Simulation summary

Compound & Symmetry & Case & Theory & Result \\
\hline
CsRbCd2As2 & P4mm, No. 99 & - & PBEsol & cell volume per atom 29.8 Å³ per atom \\
Zn3Al & P4/mmm & (110) surface, 9.8 Å film & HSE06 & density of electronic states g(E) within roughly 0.2 eV on either side of the Fermi level 0.368 states/eV per atom \\